Simulation summary

DFT-r2SCAN run on C solute at the (101̄2)[12̄10] symmetrical tilt grain boundary in hcp Ru, on a Ru site at a distance of 3.1 Å from the grain boundary plane, 1 solute atom per 0.69 nm² of boundary (remark: this method missed its lab check) finished: E_seg relative to an interstitial site in bulk Ru (negative if bound) = 1.10 eV